Simulation summary

Calculations on F-43m SiGe(110) on F-43m GaAs(100), fit 2 with r²SCAN+rVV10 with HSE06 band edges yield a valence band offset (SiGe relative to GaAs) of 0.517 eV and a conduction band offset (SiGe relative to GaAs) of 0.219 eV.
Calculations on the junction between Ga0.875In0.125As and GaAs, coherently strained to (110)-oriented GaAs with HSE06 + spin-orbit coupling yield a conduction band offset (GaAs relative to Ga0.875In0.125As) of 0.121 eV, a valence band offset (Ga0.875In0.125As relative to GaAs) of 0.0762 eV, a calculated band gap E_g of Ga0.875In0.125As of 1.11 eV and a calculated band gap E_g of GaAs of 1.30 eV.
Calculations on the junction between β-Al0.25In0.25Ga1.5O3 and β-Al0.5In0.25Ga1.25O3, coherently strained to (−201)-oriented β-Al0.25In0.25Ga1.5O3 with a dielectric-dependent hybrid + spin-orbit coupling yield a conduction band offset (β-Al0.5In0.25Ga1.25O3 relative to β-Al0.25In0.25Ga1.5O3) of 0.172 eV, a calculated band gap E_g of β-Al0.25In0.25Ga1.5O3 of 4.95 eV and a calculated band gap E_g of β-Al0.5In0.25Ga1.25O3 of 5.07 eV.
Calculations on Fm-3m K2O(111) on Fm-3m PoO2(111) with r²SCAN+rVV10 with HSE06 band edges yield a valence band offset (K2O relative to PoO2) of 2.42 eV and a conduction band offset (K2O relative to PoO2) of 3.47 eV.